DFT results

CH2CNCCH on the mixed cobalt/silicon-terminated CoSi2 (110) surface by optB88-vdW//rev-vdW-DF2 (remark: the same calculation in rev-vdW-DF2 missed its lab check) -> adsorption energy (negative values indicate binding) -3.96 eV, formation energy E_f with respect to gaseous CH4, NH3 and H2 5.28 eV
IrCl3* on Al-precovered Ir(111), 11.6 Al nm⁻², 1.03 nm² cell by r2SCAN+rVV10//rev-vdW-DF2 (remark: the same calculation in rev-vdW-DF2 missed its lab check on clean surfaces; an adsorbed state may be short-lived; it may split as it lands; the search may have missed a lower arrangement of the layer) -> adsorption energy (negative values indicate binding) -6.17 eV
CH3 adsorbed on Al-terminated RuAl(100) precovered with 3.1 (Cp) per nm², 1.61 nm² cell by RPBE//rev-vdW-DF2 (remark: the same calculation in rev-vdW-DF2 missed its lab check on clean surfaces) -> adsorption energy (negative values indicate binding) -1.24 eV
N2H4 adsorbed on Mo(110) precovered with 1.8 CH2CHCHCH2 per nm², 1.12 nm² cell by optB88-vdW//rev-vdW-DF2 (remark: the same calculation in rev-vdW-DF2 missed its lab check on clean surfaces; the layer has a lower arrangement that the search missed) -> adsorption energy (negative values indicate binding) -1.38 eV, change in adsorption energy relative to the clean surface (positive = weaker binding) 0.33 eV
Si2Cl6 adsorbed on Si-terminated Mo3Si(110) precovered with 14.8 O per nm², 1.35 nm² cell by r2SCAN+rVV10//rev-vdW-DF2 (remark: the same calculation in rev-vdW-DF2 missed its lab check on clean surfaces; the surface itself rearranges; the layer rearranges into a lower form than its reference; the layer has a lower arrangement that the search missed) -> adsorption energy (negative values indicate binding) -0.46 eV
NH3(ads) on Rh(211) with an initial acetylacetonate coverage of 1.7 per nm², 1.78 nm² cell, acac: acetylacetonate by rev-vdW-DF2 (remark: this method missed its lab check on clean surfaces) -> adsorption energy (negative values indicate binding) -1.37 eV
N2H4 adsorption on GaN(0001) covered by NH2 on 0.75 and NH3 on 0.25 of the top Ga atoms, coverage 0.95 per nm², intact by HSE06-D3//r2SCAN+rVV10 (remark: not checked against measurements; the slab has an unscreened polarization field) -> E_ads (negative for stable adsorption) -0.37 eV
CH3 adsorbed on Ru(0001) precovered with 5.9 CO per nm², 1.02 nm² cell by RPBE//rev-vdW-DF2 (remark: the same calculation in rev-vdW-DF2 missed its lab check on clean surfaces) -> adsorption energy (negative values indicate binding) -1.67 eV, change in adsorption energy relative to the clean surface (positive = weaker binding) 0.11 eV
AlH(CH3)2 adsorbed on the Al/Ni-terminated (110) surface of NiAl at an acetylacetonate precoverage of 2.4 nm⁻², 1.64 nm² cell, acac: acetylacetonate by optB88-vdW//rev-vdW-DF2 (remark: the same calculation in rev-vdW-DF2 missed its lab check on clean surfaces; an adsorbed state may be short-lived) -> adsorption energy (negative values indicate binding) -1.64 eV
SiMe2Cl2 adsorbed on bare monoclinic HfO2(-111), coverage 0.76 per nm², intact by RPBE-D3//r2SCAN+rVV10 (remark: not checked against measurements; at best metastable, as a reacted form is lower in r2SCAN+rVV10) -> E_ads (negative for stable adsorption) -0.61 eV
atomic N adsorbed on α-cristobalite SiO2(101) with 4.9 OCH3 per nm², coverage 0.61 per nm² by rev-vdW-DF2//r2SCAN+rVV10 (remark: not checked against measurements; at best metastable, as a reacted form is lower in r2SCAN+rVV10) -> E_ads (negative for stable adsorption) -0.09 eV, adsorption energy using one-half the total energy of free N2 as the zero 5.06 eV
Al(CH3)F2 on Al-terminated ZrAl3(110) with the ZrAl₃-type (D0₂₃) structure by optB88-vdW//rev-vdW-DF2 (remark: the same calculation in rev-vdW-DF2 missed its lab check) -> adsorption energy (negative values indicate binding) -2.01 eV, formation energy referenced to solid Al and gas-phase CH4, HF and H2 -4.36 eV
N2H4 adsorbed on bare wurtzite ZnO(10-10), coverage 0.75 per nm², intact by HSE06-D3//r2SCAN+rVV10 -> E_ads (negative for stable adsorption) -1.85 eV
WF6 on clean α-Al2O3(1-102), coverage 0.82 per nm², intact by ωB97M-V//r2SCAN+rVV10 (remark: not checked against measurements; partly dissociated, with a bond stretched by over 18%; a bond of the surface opens) -> E_ads (negative for stable adsorption) -3.36 eV
AlCl3 adsorbed on Al/Rh-terminated RhAl(110) precovered with 15.8 Rh per nm², 1.01 nm² cell by rev-vdW-DF2 (remark: this method missed its lab check on clean surfaces; an adsorbed state may be short-lived) -> adsorption energy (negative values indicate binding) -2.41 eV